r²SCAN gives cleavage along the (2̄01) plane of Ga₂O₃ (space group C2/m, No. 12) (isostructural with β-Ga2O3, a > c > b, 104° between a and c, split at a 1.07 Å gap between atomic planes, exposing gallium on each side) (remark: on a k-mesh that may miss the band edges) a calculated bandgap at a rigid opening displacement of 1.4 Å of 0.69 eV, a calculated bandgap at a rigid opening displacement of 1.9 Å of 0.12 eV, a calculated bandgap at a rigid opening displacement of 2.6 Å of 0.00 eV and a calculated bandgap at a rigid opening displacement of 3.6 Å of 0.08 eV.
HSE06 on r²SCAN geometries predicts that ZnS (space group F4̄3m, No. 216) (under [110] uniaxial tensile stress) (remark: on a coarse k-mesh that may miss the band edges) has a band-gap energy at the highest point of the r2SCAN stress–strain curve of 2.50 eV.
r²SCAN predicts that cleavage through a sheet of Mn on Al sites in the (10-10) plane of AlN (space group P63mc) (wurtzite structure, 1.62 Mn per nm² or 1 per 4 primitive cells of the plane, neutral cell, cut between atomic planes 1.79 Å apart, with Al and N outermost on both sides) (remark: on a k-mesh that may miss the band edges) has a calculated energy gap Eg after rigid separation to a large distance of 0.81 eV.
r²SCAN predicts that cleavage along the (100) plane of InP (space group F4̄3m, No. 216) (split across an interplanar gap of 1.48 Å, exposing phosphorus on one face and indium on the opposite face) (remark: on a k-mesh that may miss the band edges) has a calculated bandgap at a rigid opening displacement of 1.05 Å of 0.00 eV, a calculated bandgap at a rigid opening displacement of 1.4 Å of 0.00 eV, a calculated bandgap at a rigid opening displacement of 1.9 Å of 0.00 eV, a calculated bandgap at a rigid opening displacement of 2.6 Å of 0.00 eV and a calculated bandgap at a rigid opening displacement of 3.6 Å of 0.00 eV.
r²SCAN gives cleavage along the (100) plane of KTaO₃ (space group Pm3̄m, No. 221) (cubic perovskite phase, separation between atomic layers spaced 2.00 Å, K/O outer layer on one fracture face and Ta/O outer layer on the other) (remark: on a k-mesh that may miss the band edges) a calculated bandgap at a rigid opening displacement of 0.15 Å of 2.20 eV, a calculated bandgap at a rigid opening displacement of 0.3 Å of 1.77 eV, a calculated bandgap at a rigid opening displacement of 0.45 Å of 1.36 eV, a calculated bandgap at a rigid opening displacement of 0.6 Å of 0.99 eV, a calculated bandgap at a rigid opening displacement of 0.8 Å of 0.54 eV and a calculated bandgap at a rigid opening displacement of 1.05 Å of 0.12 eV.
PBEsol on rescaled r²SCAN geometries gives an unsupported nanowire of diameter 0.45 nm with its axis along [001], made of Pt₂Si (space group I4/mmm, No. 139) (6-atom Pt₄Si₂ repeat unit) (remark: partly reconstructed from the ideal cut) a calculated Eg of 0.11 eV.
r²SCAN predicts that InAs (space group F4̄3m, No. 216) (under (111)[11̄0] shear, all other stress components relaxed) (remark: on a k-mesh that may miss the band edges) has a calculated E_gap (shear strain = 0%) of 0.00 eV, a calculated E_gap (shear strain = 1.4%) of 0.00 eV, a calculated E_gap (shear strain = 3.5%) of 0.00 eV, a calculated E_gap (shear strain = 7%) of 0.00 eV, a calculated E_gap (shear strain = 10.5%) of 0.12 eV and a calculated E_gap (shear strain = 14%) of 0.16 eV.
In the lab, BN (phase not stated) shows a band gap of 6.4 eV (300 K, indirect). r²SCAN gives BN (space group P6₃mc, No. 186) (wurtzite) (remark: on a k-mesh that may miss the band edges) a calculated Eg of 5.72 eV.
r²SCAN gives CdTe (space group F4̄3m, No. 216) (under uniaxial compression along [100], all other stress components relaxed) (remark: on a k-mesh that may miss the band edges; past the first instability in r2SCAN) a calculated band-gap energy at 30% strain in compression of 0.00 eV.